Within r2SCAN, Cd4SeTe3 (C2/m) is found to have an enthalpy of formation of -0.45 eV atom⁻¹.

hexagonal WTa4N5 (P-6m2, no. 187) was studied in r2SCAN, where its enthalpy of formation equals -1.10 eV atom⁻¹.

cubic AlCa3 (Fm-3m, no. 225) was studied in PBEsol, where its enthalpy of formation equals -0.06 eV atom⁻¹.

monoclinic Ni2Li3SbO6 (C2/m, no. 12) was studied in LDA, where its enthalpy of formation equals -1.75 eV atom⁻¹.

CoCu2Sn (Pmmn) was studied in PBEsol, where its enthalpy of formation equals 0.05 eV atom⁻¹.

orthorhombic tungsten ditelluride (Pmn21, no. 31) was studied in r2SCAN+rVV10 (remark: doubtful: it includes the strain energy of another functional's geometry), where its enthalpy of formation equals -0.09 eV atom⁻¹. Measurements on it find a formation enthalpy of -38 kJ/mol (single crystal, 298.15 K, fluorine combustion calorimetry).

monoclinic SnMg4SiO8 (P2/m, no. 10) was studied in MACE-MPA-0 (machine-learned potential), where its enthalpy of formation equals -2.56 eV atom⁻¹.

Within PBE+U, rhombohedral IrCoPb3O6 (R-3c, no. 167) is found to have an enthalpy of formation of -1.24 eV atom⁻¹.